| formula | case | theory | remark | result |
|---|---|---|---|---|
| amorphous In-Zn oxide (In:Zn = 1:3) | Zn atom (bonded to 4 O at 2.00 to 2.08 Å), defect-free, quenched sample 5 | DFT-r2SCAN | such values missed their lab check; a learned potential made the glass | quadrupole coupling C_Q of ⁶⁷Zn 13.0 MHz; field-gradient asymmetry η 0.87 |
| amorphous indium-zinc oxide (1:5 In:Zn) | Zn atom (bonded to 4 O at 1.97 to 2.00 Å), quenched sample no. 3, free of defects | DFT-r2SCAN | such values missed their lab check; a learned potential made the glass | quadrupole coupling C_Q of ⁶⁷Zn 4.9 MHz; field-gradient asymmetry η 0.31 |
| amorphous gallium-zinc oxide (1:5 Ga:Zn) | Zn atom (bonded to 4 O; 3.20 Å from the defect) at an O vacancy holding one H (charge -1; as H on metal; the missing O was bonded to 5 Zn; nearest metals Zn at 2.0 Å, Zn at 2.0 Å, Zn at 2.2 Å, Zn at 2.4 Å and Zn at 2.5 Å) | LAK on r2SCAN geometries | such values missed their lab check; a learned potential made the glass; it may ionize in a larger cell; metals trap two of the electrons, and in HSE06 such forms are almost never as stable as charge +1 | quadrupole coupling C_Q of ⁶⁷Zn -16.9 MHz |
| amorphous gallium-zinc oxide (1:2 Ga:Zn) | Zn atom (bonded to 3 O; to 4 O without the defect; 1.93 Å from the defect) at an O vacancy holding one H (charge -1; as H on metal; the missing O was bonded to 1 Ga and 3 Zn; nearest metals Zn at 1.7 Å, Ga at 1.9 Å, Zn at 1.9 Å, Zn at 2.0 Å and Zn at 3.5 Å) | DFT-r2SCAN | such values missed their lab check; a learned potential made the glass; it may ionize in a larger cell; metals trap two of the electrons, and in HSE06 such forms are almost never as stable as charge +1; the sign means little, as η is near 1 | quadrupole coupling C_Q of ⁶⁷Zn -15.5 MHz; field-gradient asymmetry η 0.93 |
| amorphous Ga-Zn oxide (Ga:Zn = 1:1) | Zn atom (bonded to 4 O; 2.85 Å from the defect) at an O vacancy holding one H (charge +1; as H on metal; the missing O was bonded to 2 Ga and 1 Zn; nearest metals Ga at 1.8 Å, Ga at 1.9 Å, Zn at 2.6 Å, Zn at 2.9 Å and Ga at 3.3 Å) | LAK on r2SCAN geometries | such values missed their lab check; a learned potential made the glass | quadrupole coupling C_Q of ⁶⁷Zn 11.0 MHz |
| amorphous indium-zinc oxide (1:2 In:Zn) | Zn atom (bonded to 4 O; 3.05 Å from the defect) at an O vacancy (charge +2; the missing O was bonded to 1 In and 3 Zn; nearest metals Zn at 2.5 Å, In at 2.8 Å, Zn at 2.9 Å, Zn at 3.0 Å and Zn at 3.1 Å) | LAK on r2SCAN geometries | such values missed their lab check; a learned potential made the glass | quadrupole coupling C_Q of ⁶⁷Zn 18.6 MHz |
| amorphous multicomponent oxide with In, Ga and Zn cations in a mole ratio of 2:1:3 | Zn atom (bonded to 4 O at 1.88 to 2.03 Å), quenched sample no. 5, free of defects | DFT-r2SCAN | such values missed their lab check; a learned potential made the glass | quadrupole coupling C_Q of ⁶⁷Zn 31.6 MHz; field-gradient asymmetry η 0.63 |
| amorphous multicomponent oxide with In, Ga and Zn cations in a mole ratio of 1:3:6 | Zn atom (bonded to 4 O at 1.86 to 2.25 Å), quenched sample no. 8, free of defects | DFT-r2SCAN | such values missed their lab check; a learned potential made the glass; the sign means little, as η is near 1 | quadrupole coupling C_Q of ⁶⁷Zn 34.3 MHz; field-gradient asymmetry η 0.97 |